DFT results

* monoclinic Hf4O (hafnium oxide) (space group C2/c): BEEF-vdW electronic DOS in a window of about ±0.4 eV centered on the Fermi energy 0.607 states/eV per atom